DFT results

Au2 Nb1 Zn3 (P4/mmm)
functional: MACE-MPA-0 (machine-learned potential)
arithmetic mean of the Voigt and Reuss shear moduli: 36.62 GPa
polycrystalline Young's modulus (Hill): 100.3 GPa
C11: 181.6 GPa
C12: 105.2 GPa
C13: 109.8 GPa
C33: 147.4 GPa

Co3 Pt2 Rh1 (P3̄m1)
functional: PET-OMat-S (machine-learned potential)
arithmetic mean of the Voigt and Reuss shear moduli: 101.6 GPa
polycrystalline Young's modulus (Hill): 255.1 GPa
C11: 352.4 GPa
C12: 111.6 GPa
C13: 77.53 GPa
C33: 331.9 GPa

I6 K2 Rb1 Tl3 (C2/m)
functional: PET-OMAD-S (machine-learned potential)
arithmetic mean of the Voigt and Reuss shear moduli: 5.65 GPa
polycrystalline Young's modulus (Hill): 14.97 GPa
maximum zone-centre vibrational frequency of the computational cell: 101.4 cm^-1
alloy formation enthalpy from the R3̄m parent compounds RbTlI₂ and KTlI₂: 0.691 meV per atom
νH: 0.326
isotropic aggregate VP: 2.094 km s⁻¹

ordered Sc₀.₈₇₅In₀.₁₂₅N (P4/mmm)
functional: DFT (PBEsol)
arithmetic mean of the Voigt and Reuss shear moduli: 151.6 GPa
polycrystalline Young's modulus (Hill): 365.7 GPa
C11: 423.1 GPa
C12: 92.25 GPa
C13: 112.9 GPa

Ba1 O6 Ru1 V1 (P312)
functional: CHGNet 0.3.0 (machine-learned potential)
remark: not the ground state
arithmetic mean of the Voigt and Reuss shear moduli: 24.20 GPa
polycrystalline Young's modulus (Hill): 65.21 GPa
C11: 134.2 GPa
C12: 75.38 GPa
C13: 47.55 GPa
C33: 75.20 GPa

In2 S3 Se1 Zn1 (Cm)
functional: PET-OMat-S (machine-learned potential)
arithmetic mean of the Voigt and Reuss shear moduli: 19.89 GPa
polycrystalline Young's modulus (Hill): 50.87 GPa
maximum zone-centre vibrational frequency of the computational cell: 302.6 cm^-1
alloy formation enthalpy from the P4̄2m parent compounds ZnIn₂Se₄ and ZnIn₂S₄: 1.838 meV per atom
νH: 0.279
isotropic aggregate VP: 3.861 km s⁻¹

ordered Mg₀.₅Cd₀.₅Te (I4̄2d)
functional: MACE-MPA-0 (machine-learned potential)
arithmetic mean of the Voigt and Reuss shear moduli: 11.87 GPa
polycrystalline Young's modulus (Hill): 31.76 GPa
C11: 42.14 GPa
C12: 27.95 GPa
C13: 28.11 GPa
C33: 41.29 GPa

Co1 Cr1 Mn7 (Fmm2)
functional: MACE-MPA-0 (machine-learned potential)
arithmetic mean of the Voigt and Reuss shear moduli: 52.81 GPa
polycrystalline Young's modulus (Hill): 135.9 GPa
maximum zone-centre vibrational frequency of the computational cell: 194.5 cm^-1
νH: 0.287
isotropic aggregate VP: 4.650 km s⁻¹
transverse sound velocity vt of the polycrystalline aggregate: 2.541 km s⁻¹

C2 Mo1 Ta1 (P2)
functional: PET-OMAD-S (machine-learned potential)
arithmetic mean of the Voigt and Reuss shear moduli: 168.1 GPa
polycrystalline Young's modulus (Hill): 424.4 GPa
νH: 0.262
isotropic aggregate VP: 6.689 km s⁻¹
transverse sound velocity vt of the polycrystalline aggregate: 3.797 km s⁻¹
Debye temperature from elastic constants: 570.1 K

Fe5 Mn2 Ni5 (C2/m)
functional: MEAM (force field)
arithmetic mean of the Voigt and Reuss shear moduli: 61.53 GPa
polycrystalline Young's modulus (Hill): 164.4 GPa
maximum zone-centre vibrational frequency of the computational cell: 263.8 cm^-1
νH: 0.336
isotropic aggregate VP: 5.547 km s⁻¹
transverse sound velocity vt of the polycrystalline aggregate: 2.755 km s⁻¹

Au5 Co1 (P4/mmm)
functional: SevenNet-l3i5 (machine-learned potential)
arithmetic mean of the Voigt and Reuss shear moduli: 18.38 GPa
polycrystalline Young's modulus (Hill): 53.12 GPa
C11: 187.8 GPa
C12: 153.0 GPa
C13: 153.3 GPa
C33: 163.9 GPa

V4Rh (C2/m)
functional: SevenNet-l3i5 (machine-learned potential)
arithmetic mean of the Voigt and Reuss shear moduli: 46.46 GPa
polycrystalline Young's modulus (Hill): 128.6 GPa
νH: 0.383
isotropic aggregate VP: 5.721 km s⁻¹
transverse sound velocity vt of the polycrystalline aggregate: 2.488 km s⁻¹
Debye temperature from elastic constants: 350.8 K

Pb4 S1 Se2 Te1 (P2₁/m)
functional: GFN1-xTB (tight binding)
arithmetic mean of the Voigt and Reuss shear moduli: 43.44 GPa
polycrystalline Young's modulus (Hill): 113.5 GPa
maximum zone-centre vibrational frequency of the computational cell: 268.3 cm^-1
alloy formation enthalpy from the R3̄m parent compounds Pb₄SSe₃ and Pb₄STe₃: -5.658 meV per atom
νH: 0.307
isotropic aggregate VP: 4.136 km s⁻¹

Br1 Cl2 Rb1 Sr1 (P4/mbm)
functional: PET-OMAD-S (machine-learned potential)
arithmetic mean of the Voigt and Reuss shear moduli: 9.42 GPa
polycrystalline Young's modulus (Hill): 24.53 GPa
C11: 29.72 GPa
C12: 19.45 GPa
C13: 8.50 GPa
C33: 54.62 GPa

Hg3SSe2 (Cc)
functional: Stillinger-Weber (force field)
arithmetic mean of the Voigt and Reuss shear moduli: 20.43 GPa
polycrystalline Young's modulus (Hill): 54.72 GPa
maximum zone-centre vibrational frequency of the computational cell: 336.9 cm^-1
νH: 0.339
isotropic aggregate VP: 3.221 km s⁻¹
transverse sound velocity vt of the polycrystalline aggregate: 1.589 km s⁻¹

La1 O2 Y1 (R3̄m)
functional: DFT (PBEsol)
arithmetic mean of the Voigt and Reuss shear moduli: 43.34 GPa
polycrystalline Young's modulus (Hill): 113.8 GPa
C11: 149.6 GPa
C12: 61.88 GPa
C13: 72.25 GPa
C33: 222.4 GPa

La3Pt4Ga4 (Immm)
functional: PET-MAD-S 1.6 (machine-learned potential)
arithmetic mean of the Voigt and Reuss shear moduli: 16.34 GPa
polycrystalline Young's modulus (Hill): 46.19 GPa
maximum zone-centre vibrational frequency of the computational cell: 210.0 cm^-1
νH: 0.413
isotropic aggregate VP: 3.256 km s⁻¹
transverse sound velocity vt of the polycrystalline aggregate: 1.252 km s⁻¹

Ta11 W1 (Cmmm)
functional: EAM (force field)
arithmetic mean of the Voigt and Reuss shear moduli: 72.89 GPa
polycrystalline Young's modulus (Hill): 195.1 GPa
νH: 0.338
isotropic aggregate VP: 4.198 km s⁻¹
transverse sound velocity vt of the polycrystalline aggregate: 2.076 km s⁻¹
Debye temperature from elastic constants: 265.8 K

Ca1 Si1 Sr1 (P4/nmm)
functional: DFT (PBEsol)
arithmetic mean of the Voigt and Reuss shear moduli: 20.55 GPa
polycrystalline Young's modulus (Hill): 51.48 GPa
C11: 67.91 GPa
C12: 5.00 GPa
C13: 26.36 GPa
C33: 63.70 GPa

Ag1 Cl5 K4 (I4)
functional: PET-MAD-S 1.6 (machine-learned potential)
arithmetic mean of the Voigt and Reuss shear moduli: 10.32 GPa
polycrystalline Young's modulus (Hill): 26.61 GPa
C11: 44.77 GPa
C12: 16.33 GPa
C13: 7.24 GPa
C33: 40.44 GPa

Y2RhPd (I4/mmm)
functional: PET-MAD-S 1.6 (machine-learned potential)
arithmetic mean of the Voigt and Reuss shear moduli: 33.68 GPa
polycrystalline Young's modulus (Hill): 89.80 GPa
C11: 132.6 GPa
C12: 75.69 GPa
C13: 60.79 GPa
C33: 147.6 GPa

Fe1 K4 O12 Os1 Ru2 (R3m)
functional: PET-OMat-S (machine-learned potential)
arithmetic mean of the Voigt and Reuss shear moduli: 79.65 GPa
polycrystalline Young's modulus (Hill): 200.4 GPa
maximum zone-centre vibrational frequency of the computational cell: 763.2 cm^-1
alloy formation enthalpy from the R3̄m parent compounds K₂FeRuO₆ and K₂OsRuO₆: -72.42 meV per atom
νH: 0.258
isotropic aggregate VP: 6.714 km s⁻¹

Br4 Cs2 I2 Ta1 (I4/mmm)
functional: DFT (r2SCAN)
arithmetic mean of the Voigt and Reuss shear moduli: 6.11 GPa
polycrystalline Young's modulus (Hill): 15.48 GPa
C11: 20.86 GPa
C12: 5.01 GPa
C13: 8.06 GPa
C33: 15.57 GPa

Au3 Co4 Cu1 Ni2 Pt6 (P1)
functional: MACE-MPA-0 (machine-learned potential)
arithmetic mean of the Voigt and Reuss shear moduli: 60.65 GPa
polycrystalline Young's modulus (Hill): 165.6 GPa
maximum zone-centre vibrational frequency of the computational cell: 244.8 cm^-1
alloy formation enthalpy from the C2/m parent compounds Co₂Pt₃NiCu₂ and Co₂Pt₃NiAu₂: 0.933 meV per atom
νH: 0.365
isotropic aggregate VP: 4.255 km s⁻¹